Calculated properties

| crystal | case | theory | remark | result |
|---|---|---|---|---|
| amorphous SiO2 with 4.1 OH per nm² | reaction O-H* + Ru(dmpd)2 → O-Ru(dmpd)* + Hdmpd (Ru(dmpd)2 = bis(2,4-dimethylpentadienyl)ruthenium), 1.45 nm² cell, gas at 10 Pa | transition-state theory on r2SCAN+rVV10 | not checked against measurements; one patch of a glass that a learned potential made; the slab has a lower form | −kB d ln k_des/d(1/T) of the gaseous product at 250 °C 1.55 eV; log10(A_des / s⁻¹) for the gaseous product at 250 °C 19.7; common logarithm of k_des in s⁻¹ for the volatile product at 250 °C 4.7 |
| amorphous TiO2 film surface with an areal OH density of 4.1/nm² | tricarbonyl(trimethylenemethane)ruthenium adsorbed on a full inhibitor layer of butanethiol (bound by BuSH + OH* → C4H9S* + H2O; 2.7 per nm²), less one molecule per cell,, slab cell with a surface area of 1.46 nm² | transition-state theory on optB88-vdW//r2SCAN+rVV10 | not checked against measurements; one patch of a glass that a learned potential made; with estimated vibrations | Arrhenius activation energy of molecular desorption at 250 °C 0.67 eV; log10 of the molecular desorption rate constant in s⁻¹ at 150 °C 9.6; log10 of the molecular desorption rate constant in s⁻¹ at 250 °C 11.1; log10 of the molecular desorption rate constant in s⁻¹ at 350 °C 12.1 |
| C at the coincidence interface of Ru(0001) with N-terminated WC-type TaN(0001) | one solute atom per 1.01 nm², matched at 16:13 surface cells, rotated by 13.9°, TaN strained by 2.2% and 2.2% | r²SCAN | not checked against measurements; an idealized interface, with no sites tried inside the TaN | segregation energy at the most stable site, relative to an interstitial site in bulk Ru (negative = favorable segregation) -0.62 eV |
| Ta(CH3)Cl(ads) → Ta(CH3)(ads) + Cl(ads) on ε-TaN(10-11) (N termination) | - | rev-vdW-DF2 | - | r(Ta···Cl) of the scissile bond in the transition structure 3.06 Å; magnitude of the imaginary vibrational wavenumber at the saddle point, slab kept rigid 55 cm⁻¹; net Bader charge of the adsorbate at the transition state 0.24 e; zero-point energy correction to the forward activation energy -0.05 eV |
| a-InGaZnO4 (low density, 4.75 g/cc) | Ga atom (bonded to 4 O at 1.83 to 1.88 Å), quenched sample no. 4, free of defects | HSE06 on r2SCAN geometries | such values missed their lab check; a learned potential made the glass | ⁷¹Ga quadrupolar coupling constant C_Q 15.9 MHz |
| amorphous ternary oxide containing indium and zinc in a mole ratio of 1 to 3 | O atom (bonded to 1 In and 3 Zn; 3.40 Å from the defect) at an O vacancy holding two H (charge +2; as one H on metal and a hydroxyl; the missing O was bonded to 3 In and 1 Zn; nearest metals Zn at 2.1 Å, In at 2.1 Å, In at 2.2 Å, In at 2.7 Å and Zn at 2.8 Å) | r²SCAN | not checked against measurements; a learned potential made the glass; without the cell's charged background, about 0.2 eV higher per unit of positive charge; with the core hole its sign may differ | initial-state contribution to the O 1s binding energy shift from the average over O atoms in the defect-free film 0.36 eV; O 1s BE shift (initial state only, same atom, defective minus pristine) 0.17 eV |
| interstitial O atom beneath the Pd(100) surface | 1.6 × 10¹⁴ O atoms/cm², most stable position in the 2.15–4.3 Å depth range | rev-vdW-DF2 | this method missed its lab check on pure metals | absorption energy (O referenced to gas-phase H2O − H2, negative = exothermic) 2.82 eV; energy with respect to surface-adsorbed O 1.88 eV |
| bare Co(0001) | reaction MoO2Cl2 → MoO2Cl* + Cl* (dissociative adsorption), 0.84 nm² cell | r2SCAN+rVV10 | not checked against measurements | adsorption energy of the reactant before it reacts (negative values mean binding) -2.65 eV; energy of the product relative to the separated reactants -2.62 eV; reaction energy ΔE, separated reactants → product, at the most favorable site found -3.23 eV |
| Si dangling bond with mixed back-bonding (two C, one N) near nitrided-SiO2-covered 4H-SiC(11-20) | 0.6 Å into the 4H-SiC from interface 1, total charge 0, reaction: Si• + H2O → Si-OH + H | LC-ωPBE | one path at one site in one model; an end point may not be fully relaxed; not checked against measurements | relative energy of the initial state (zero: separated neutral dangling bond and H2O gas molecule) 0.26 eV; final-state energy on the reaction path, measured from the unreacted neutral dangling bond and isolated H2O 0.23 eV |
| bare Mo(110) | full inhibitor layer of octylphosphonic acid (bound by OctPO3H2 → PC8H18O3* + ½ H2), 1.54 nm² cell, 5.9 molecules per nm² | rev-vdW-DF2//r2SCAN+rVV10 | r2SCAN+rVV10 missed its lab check on layers' densities and losses | average ΔE of reaction per molecule -2.83 eV; reaction energy of re-inserting the least stable molecule into the layer -1.92 eV |
| antipolar orthorhombic (Pbca) ZrO2 with Lu on 12.5% of the cation sites and compensating vacancies on 3.12% of the O sites | stress-free, one quasi-random Zr28Lu4O62 cell | PBEsol | not checked against measurements | calculated electronic band gap (counting any defect levels) 3.70 eV |
| the gas-phase protolysis Ni(acac)2 + N2H4 → Ni(NH2NH)(acac) + Hacac | Hacac: acetylacetone (enol), acac: acetylacetonate | r2SCAN-D4//ωB97X-D3(BJ) (ωB97X-V for some structures) | the same calculation in ωB97M-V missed its lab check on transition metals' reaction enthalpies; a ground state's spin is unsure | ΔrH(298 K) 43.4 kJ mol⁻¹ |
| Si(111):H (1 H per top Si) | etch step (*Si)GeH2F + H2O(g) → *SiH + GeH2F(OH)(g) (H2O breaking the last Ge-Si back bond), 1.15 nm² slab model | HSE06-D3(BJ)//r2SCAN+rVV10 | not checked against measurements | ΔE_ads prior to reaction (< 0 when bound) -0.27 eV; reaction energy from separated reactants to separated products 0.32 eV; E(adsorbed products) − E(separated reactants) 0.07 eV; desorption energy E_des of the volatile product 0.25 eV |
| amorphous Ta2O5 film surface with an areal OH density of 4.7/nm² | HfCl4 adsorbed, 1.27 nm² surface unit cell, gas-phase pressure of 10 Pa | transition-state theory on optB88-vdW//r2SCAN+rVV10 | not checked against measurements; one patch of a glass that a learned potential made; the slab has a lower form | common logarithm of the fraction of sites occupied by the intact molecule at equilibrium at 250 °C, disregarding reactions 0.0 |
| Cu(111) (clean surface) | reaction SiMe3Cl → SiMe3* + Cl* (SiMe3Cl = chlorotrimethylsilane), 0.88 nm² surface unit cell, gas-phase pressure of 10 Pa | transition-state theory on rev-vdW-DF2//r2SCAN+rVV10 | this method missed its lab check on sticking probabilities; the product can fall back, so it assumes a further step that takes 1 s | log10(net TOF / s⁻¹) at 150 °C, without competing reactions -7.1; log10(net TOF / s⁻¹) at 250 °C, without competing reactions -7.1; log10(net TOF / s⁻¹) at 350 °C, without competing reactions -7.9; log10(net TOF / s⁻¹) at 450 °C, without competing reactions -8.4 |
| TMA on the clean GaN(10-10) surface | coverage 1.01 per nm², reacted: split into AlCH3 (on Ga and N) and 2 × CH3 (on Ga), 2 Al-C bonds opened | r2SCAN+rVV10 | not checked against measurements; counts from the monomer, though the vapour can be largely dimers; other products may be lower | E_ads for reactive adsorption from the gas phase (negative if exothermic) -3.42 eV |